monoclinic HfO$_2$ (P2$_1$/c), manganese atom occupying a hafnium lattice site (Mn$_{\mathrm{Hf}}$), charge 0, spin 3/2, about C1 symmetry, nucleus: O with 1 Mn at 1.86 Å and 2 Hf at 2.08 to 2.09 Å, 1.86 Å from the atom with the most spin by r²SCAN on HSE06 geometries → quadrupole coupling eQVzz/h of ¹⁷O -4.98 MHz, net spin on the atom (in its Voronoi cell) -0.009 electrons
ZnO, platinum atom occupying a zinc lattice site (Pt$_{\mathrm{Zn}}$), charge +1, spin 1/2, about Cs symmetry, nucleus: O with 3 Zn at 1.96 to 1.98 Å and 1 Pt at 2.21 Å, 2.21 Å from the atom with the most spin by r²SCAN on HSE06 geometries → quadrupole coupling eQVzz/h of ¹⁷O -3.82 MHz, net spin on the atom (in its Voronoi cell) 0.233 electrons